Computed values

Within rigid-ion Morse (force field), SnSi3O8 (space group C2, #5) (remark: without LO-TO splitting) is found to have a highest phonon wavenumber at q = 0 (without LO–TO splitting) of 1057 cm-1.